Within PET-OMat-S (machine-learned potential), CoRuNi2 in #25 (P4mm-ordered) is found to have a volume per atom of 12 Å^3/atom.
Fe14AlGe in #65 was studied in r²SCAN (remark: doubtful), where its volume per atom equals 12 Å^3/atom.
Within r²SCAN, ordered MnAl0.5Ga0.5 in #123 is found to have a volume per atom of 13 Å^3/atom.
Within HSE, Au3Bi in #139 is found to have a volume per atom of 20 Å^3/atom.
Sr3V2Se7 in #139 was studied in r²SCAN, where its volume per atom equals 26 Å^3/atom.
Within r²SCAN, brownmillerite-type dicalcium aluminate (at p = 4 GPa) is found to have a volume per atom of 11 Å^3/atom.
Within GGA-PBEsol, Hf4TaN4 in I4/m is found to have a volume per atom of 12 Å^3/atom.
Within MACE-MPA-0 (machine-learned potential), SrMgSn2O6 in #146 is found to have a volume per atom of 13 Å^3/atom.
Within PET-OMat-S (machine-learned potential), LaPdGa2Si in #107 is found to have a volume per atom of 20 Å^3/atom.
Nb3VMoC5 in Cm was studied in PET-OMat-S (machine-learned potential), where its volume per atom equals 11 Å^3/atom.
boron monoselenide in #166 (at p = 2 GPa) was studied in HSE06+D3, where its volume per atom equals 15 Å^3/atom.
TaIr3Al2 in #123 was studied in SG4, where its volume per atom equals 14 Å^3/atom.